First-principles data

transition-state theory on optB88-vdW//r2SCAN+rVV10 (no better than guessing on published processes) predicts that the initial uptake of tricarbonyl(2,3-dimethylbutadiene)ruthenium with no inhibitor on clean Ru(0001) vs. SiOCH modelled as methylated a-SiO<sub>2</sub> with 2.8 Si-CH<sub>3</sub>/nm² and 1.4 OH/nm² (P<sub>prec</sub> = 10 Pa) (remark: r2SCAN+rVV10 missed its lab check on sticking probabilities; first steps on ideal surfaces, not a film's selectivity; one patch of a glass that a learned potential made; the slab may have a lower form; this approach missed its lab check on selectivity; uptake on Ru(0001) may be too high; uptake on SiOCH may be too low) has a log10 uptake rate on Ru(0001) minus log10 uptake rate on SiOCH at 150 °C of 10.5.